Calculated properties

Crystal, Symmetry, System, Theory, Remark, Result
ordered Ge0.875Si0.125C, P3m1, +1.6% biaxial (0001) strain at constant perpendicular cell length, LDA, -, average DOS within approximately ±0.4 eV of the Fermi level 0.172 states/eV per atom
C2SiTa, P3m1, P3m1 atomic arrangement with 25% mixed pairs, PBE, "doubtful: the average over energy may be far from the value at the Fermi level itself, and can even change the other way", average DOS within approximately ±0.4 eV of the Fermi level 0.259 states/eV per atom
CuInO, P2/c, +1.5% [100] uniaxial strain, vdW-DF-cx, -, average DOS within approximately ±0.4 eV of the Fermi level 0.239 states/eV per atom
ordered TiGe0.25Si1.75, C2, -1.5% [001] uniaxial strain, rev-vdW-DF2, -, average DOS within approximately ±0.4 eV of the Fermi level 0.334 states/eV per atom
ordered Ge0.5Si4.5C, Cm, (010)-plane biaxial strain: -3%, r²SCAN, -, average DOS within approximately ±0.4 eV of the Fermi level 0.085 states/eV per atom; energy relative to the unstrained structure 25.66 meV/atom; mean in-plane stress σ_∥ (positive = tensile) -8.243 GPa
rhombohedral Sb, R-3m, -, PBEsol, doubtful, average DOS within approximately ±0.4 eV of the Fermi level 0.166 states/eV per atom
Mo3S8Ta, Pmm2, -1.6% [001] uniaxial strain, r2SCAN+D3(BJ), -, average DOS within approximately ±0.4 eV of the Fermi level 0.214 states/eV per atom; energy relative to the unstrained structure 3.278 meV/atom; axial stress under uniaxial loading (tensile positive) -3.483 GPa
Ni7PdSi8, Cm, (001)-plane biaxial strain: -1%, PBEsol, -, average DOS within approximately ±0.4 eV of the Fermi level 0.283 states/eV per atom; energy relative to the unstrained structure 2.364 meV/atom; mean in-plane stress σ_∥ (positive = tensile) -3.045 GPa